Computed values

| Crystal | Space group | System | Theory | Remark | Mean electron mass [electron masses] |
|---|---|---|---|---|---|
| Rb2BaCd2S4 | C2/m | - | PBEsol+D3(BJ) | - | 0.28 |
| Ba3Ti2O7 | Imm2 | - | SG4 | - | 0.78 |
| C6H8O4 | P1 | at 4 GPa | r²SCAN+D3(BJ) | doubtful | 2.36 |
| reidite (ZrSiO4) | - | (110) in-plane biaxial strain of +1.5%, no out-of-plane cell relaxation | r²SCAN | doubtful | 4.02 |
| CdB2O4 | Cccm | - | SCAN | - | 0.50 |
| C4H5N3O2 | P1 | +2% uniaxial strain along [010] | r²SCAN+D3(BJ) | doubtful | 3.49 |
| K2NiF4-type Ca2GeO4 | - | +0.75% (001) biaxial strain | PBEsol | - | 0.43 |
| SrPtF6 | Fm-3m | +3% (001) biaxial strain | r²SCAN | doubtful | 1.88 |
| InGaAl5N7 | R3m | - | mTASK | - | 0.40 |
| rhombohedral Al4C3 | - | strained +2.4% in shear between [1-100] and [11-20] | r²SCAN | doubtful | 0.35 |
| TiSnSe4O12 | P-1 | - | LAK | - | 2.51 |
| Pb4CdSe5 | I4/mmm | - | TM | - | 0.22 |